DFT results

At the ωB97X-D3(BJ) level, gaseous GaMe2(NHMe)⁺ (doublet, cation of: dimethyl(methylamido)gallium) shows a zero-point vibrational energy of 3.394 eV.
At the ωB97X-D3(BJ) level, gaseous SnH2(OMe)2 (name: dihydridodimethoxotin) shows a zero-point vibrational energy of 2.652 eV.
According to ωB97X-D3(BJ), gaseous InMe(acac)⁻ (singlet, anion of: (acetylacetonato)(methyl)indium) has a zero-point vibrational energy of 3.952 eV.
At the ωB97X-D3(BJ) level, gaseous Nb(OEt)3⁺ (doublet, cation of: triethoxoniobium) shows a zero-point vibrational energy of 5.782 eV.
According to ωB97X-D3(BJ), gaseous Ir(hfac)⁻ (doublet, anion of: (hexafluoroacetylacetonato)iridium) has a zero-point vibrational energy of 1.773 eV.
According to ωB97X-D3(BJ), gaseous Pb(OH)3 (name: trihydroxolead) has a zero-point vibrational energy of 1.025 eV, a harmonic wavenumber of the lowest-frequency vibration of 84 cm⁻¹ and a highest harmonic frequency of 3848 cm⁻¹.
According to ωB97X-D3(BJ), gaseous Ru(O)H2 (name: dihydridooxoruthenium) has a zero-point vibrational energy of 0.453 eV.
According to ωB97X-D3(BJ), gaseous V(O)Me3⁺ (doublet, rearranged, cation of: trimethyloxovanadium) has a zero-point vibrational energy of 3.115 eV.
According to ωB97X-D3(BJ), gaseous IrS⁺ (quintet, cation of: iridium monosulfide) has a zero-point vibrational energy of 0.032 eV and a vibrational wavenumber in the harmonic approximation of 519 cm⁻¹.
According to ωB97X-D3(BJ), gaseous In(O)H⁺ (doublet, cation of: hydridooxoindium) has a zero-point vibrational energy of 0.227 eV.
According to ωB97X-D3(BJ), gaseous IrF(CO) (name: carbonylfluoroiridium) has a zero-point vibrational energy of 0.278 eV, a harmonic wavenumber of the lowest-frequency vibration of 92 cm⁻¹ and a highest harmonic frequency of 2150 cm⁻¹.
At the ωB97X-D3(BJ) level, gaseous SiCl3(NSi2H6)⁺ (doublet, cation of: trichloro(disilylamino)silane) shows a zero-point vibrational energy of 1.713 eV.
According to ωB97X-D3(BJ), gaseous Ta(vinyl)F4⁻ (doublet, anion of: tetrafluoro(vinyl)tantalum) has a zero-point vibrational energy of 1.282 eV.
At the ωB97X-D3(BJ) level, gaseous HfH3Cl (name: chlorotrihydridohafnium) shows a zero-point vibrational energy of 0.512 eV, a harmonic wavenumber of the lowest-frequency vibration of 354 cm⁻¹ and a highest harmonic frequency of 1798 cm⁻¹.
According to ωB97X-D3(BJ), gaseous RhF2⁻ (triplet, anion of: rhodium difluoride) has a zero-point vibrational energy of 0.077 eV.
At the ωB97X-D3(BJ) level, gaseous SnCpCl3⁻ (doublet, anion of: trichloro(cyclopentadienyl)tin) shows a zero-point vibrational energy of 2.325 eV.
At the ωB97X-D3(BJ) level, gaseous VO(OiPr)⁺ (doublet, cation of: isopropoxooxovanadium) shows a zero-point vibrational energy of 2.775 eV.
At the ωB97X-D3(BJ) level, gaseous TaCl4 (name: tantalum tetrachloride) shows a zero-point vibrational energy of 0.133 eV, a harmonic wavenumber of the lowest-frequency vibration of 72 cm⁻¹ and a highest harmonic frequency of 417 cm⁻¹.
At the ωB97X-D3(BJ) level, gaseous TaCl4(NSi2H6)⁻ (doublet, anion of: tetrachloro(disilylamido)tantalum) shows a zero-point vibrational energy of 1.709 eV.
According to ωB97X-D3(BJ), gaseous SiBr(OMe)2 (name: bromodimethoxosilicon) has a zero-point vibrational energy of 2.373 eV.
At the ωB97X-D3(BJ) level, gaseous NiOI (name: iodooxonickel) shows a zero-point vibrational energy of 0.052 eV.
At the ωB97X-D3(BJ) level, gaseous Si(O)Me⁺ (singlet, cation of: methyloxosilicon) shows a zero-point vibrational energy of 1.085 eV, a harmonic wavenumber of the lowest-frequency vibration of 191 cm⁻¹ and a highest harmonic frequency of 3149 cm⁻¹.
At the ωB97X-D3(BJ) level, gaseous Fe(C2H4)(CO)4 (name: tetracarbonyl(ethylene)iron) shows a zero-point vibrational energy of 2.440 eV.
According to ωB97X-D3(BJ), gaseous MoH4⁺ (quartet, rearranged, cation of: molybdenum tetrahydride) has a zero-point vibrational energy of 0.730 eV, a harmonic wavenumber of the lowest-frequency vibration of 188 cm⁻¹ and a highest harmonic frequency of 3648 cm⁻¹.
At the ωB97X-D3(BJ) level, gaseous TaCl5(NCMe) (name: (acetonitrile)pentachlorotantalum) shows a zero-point vibrational energy of 1.479 eV.
According to ωB97X-D3(BJ), gaseous BMe2(NH2) (name: aminodimethylborane) has a zero-point vibrational energy of 2.870 eV.
According to ωB97X-D3(BJ), gaseous CoCl⁻ (quartet, anion of: cobalt monochloride) has a zero-point vibrational energy of 0.017 eV and a vibrational wavenumber in the harmonic approximation of 276 cm⁻¹.
According to ωB97X-D3(BJ), gaseous SiCl3(NHtBu)⁻ (doublet, anion of: (tert-butylamino)trichlorosilane) has a zero-point vibrational energy of 3.906 eV.
At the ωB97X-D3(BJ) level, gaseous AlPhCl2⁻ (doublet, anion of: dichloro(phenyl)aluminium) shows a zero-point vibrational energy of 2.543 eV.
At the ωB97X-D3(BJ) level, gaseous W(CO)4(OH2)⁻ (doublet, anion of: aquatetracarbonyltungsten) shows a zero-point vibrational energy of 1.543 eV.
According to ωB97X-D3(BJ), gaseous ZnHBr (name: bromohydridozinc) has a zero-point vibrational energy of 0.197 eV.
At the ωB97X-D3(BJ) level, gaseous YMe2 (name: dimethylyttrium) shows a zero-point vibrational energy of 1.809 eV.